{"formula": "reaction Sc(Me-amd)* → Sc(CH3NC(CH3)NCH2)* + H* on Al/Sc-terminated Al3Sc(111)", "case": "Me-amd: N,N'-dimethylacetamidinate", "xc": "r2SCAN+rVV10//rev-vdW-DF2", "remark": "the same calculation in rev-vdW-DF2 missed its lab check", "transition-state energy relative to the adsorbed reactant [eV]": 1.09}
{"formula": "a free-standing (011) film of 8 cation layers cut from polar orthorhombic (Pca21) ZrO2", "case": "polar axis c, at +3% biaxial strain, with 1 × (OH⁻ added on the positive face and H⁺ added on the negative face) per 40 Å² cell", "xc": "r2SCAN+rVV10", "remark": "not checked against measurements", "cation layer 1 effective coordination number (layers numbered from the +P face)": 5.5, "cation layer 2 effective coordination number (layers numbered from the +P face)": 6.4, "cation layer 3 effective coordination number (layers numbered from the +P face)": 6.6, "cation layer 4 effective coordination number (layers numbered from the +P face)": 6.4, "cation layer 5 effective coordination number (layers numbered from the +P face)": 6.3, "cation layer 6 effective coordination number (layers numbered from the +P face)": 6.3}
{"formula": "monoclinic gallium oxide", "case": "In dopant on a Ga site, charge 0, on the Ga site with 6 O at 1.94 to 2.07 Å, atom: Ga with 6 O at 1.95 to 2.07 Å, 4.6 Å from the defect", "xc": "r2SCAN meta-GGA", "Ga Bader charge q (ground state) [e]": 2.00, "Ga Bader charge variation ΔQ with respect to the perfect lattice [e]": 0.00}
{"formula": "(101)-oriented α-cristobalite SiO2 with 4.9 × 10¹⁴ single ≡Si-OH groups per cm²", "case": "ordered monolayer of the aminosilane C16H34F3NSi (O-H* + R-SiMe2(NMe2) → O-SiMe2R* + HNMe2, R = 12,12,12-trifluorododecyl), 2.45 molecules per nm², 2 per cell", "xc": "rev-vdW-DF2", "remark": "this kind of calculation missed its lab check; such tilts were far too large", "average tail tilt angle from the surface normal [degrees]": 61.5}
{"formula": "gas-phase dissociation ZrF4(thf)⁺ (in loosely held pieces) → ZrF3(thf)⁺ + F", "case": "thf: tetrahydrofuran", "xc": "ωB97M-V//ωB97X-D3(BJ)", "remark": "not checked against measurements", "dissociation energy at 0 K [eV]": 2.31}
{"formula": "amorphous indium-zinc oxide (5:1 In:Zn)", "case": "In atom (bonded to 5 O at 2.06 to 2.34 Å), defect-free, quenched sample 2", "xc": "r2SCAN meta-GGA", "remark": "such values missed their lab check, which had only other elements; a learned potential made the glass; the sign means little, as η is near 1", "C_Q (e²qQ/h) of ¹¹⁵In [MHz]": -220, "quadrupolar asymmetry parameter ηQ": 0.96}
{"formula": "[TiCl4(H2O)2] in water", "case": "octahedral, singlet", "xc": "ωB97M-V/SMD//B3LYP-D4 with no outer waters", "ε_HOMO [eV]": -10.635, "orbital energy of the possibly diffuse LUMO [eV]": -1.481, "solvation free energy (continuum model) [kJ mol⁻¹]": -99.2, "dipole moment [D]": 12.01}
{"formula": "H_i in a-In-Ga-Zn-O (In:Ga:Zn = 2:1:1)", "case": "charge -1, with H bonded to Zn at 1.68 Å, Zn at 1.69 Å, and 2.56 Å from the nearest O", "xc": "r2SCAN meta-GGA", "remark": "a learned potential made the glass; this method's wavenumbers just missed their lab check", "top harmonic frequency among the H vibrations [1/cm]": 1672, "H Bader charge [e]": -0.46}
{"formula": "IrF3 adsorbed on Ir(211)", "xc": "r2SCAN+rVV10//rev-vdW-DF2", "remark": "the same calculation in rev-vdW-DF2 missed its lab check; some starts fell apart, so it may be short-lived", "ΔE_ads (negative for stable adsorption) [eV]": -4.89, "reaction energy of formation from solid iridium, gaseous HF and gaseous H2 [eV]": 0.60}
{"formula": "Pt2Si", "sg": "I4/mmm", "xc": "PBEsol + defect scattering theory", "remark": "not checked against measurements; this defect holds the excess only below a site fraction of about 1e-04 at 400 °C; spin-orbit coupling would change it", "off-stoichiometry residual resistivity coefficient per at.% Si excess, for Si-rich material with V_Pt vacancies at low defect concentration [uOhm cm]": 20.1}
{"formula": "Ge (germanium)", "sg": "Fd-3m", "case": "intrinsic stacking fault (ISF) on (111), under 2% tensile biaxial strain in the plane, repeated every 46 Å", "xc": "TASK on r2SCAN geometries", "remark": "not checked against measurements; a shift away from the gap comes only from the repetition", "theoretical band gap reduction [eV]": 0.125, "valence band maximum relative to that of the perfect crystal [eV]": -0.007, "conduction-band-edge shift with respect to the defect-free crystal, ΔE_CBM [eV]": -0.132}
{"formula": "heavily Sn-doped In2O3 (Ia-3) with 3.12% substitution on the In sublattice (9.5×10²⁰ cm⁻³)", "case": "periodic array of neutral dopants, site beside 6 O, at the undoped r2SCAN lattice, a competing form, moved to the site beside 6 O, site symmetry 2", "xc": "r2SCAN meta-GGA", "remark": "not checked against measurements", "energy relative to the preferred form with site symmetry -3 [eV]": 0.070, "⟨dNN⟩ around Sn [Å]": 2.107, "minimum nearest-neighbor bond length d_min of Sn [Å]": 2.064, "largest first-shell Sn–neighbor separation [Å]": 2.147, "Sn displacement from the substitutional site [Å]": 0.01}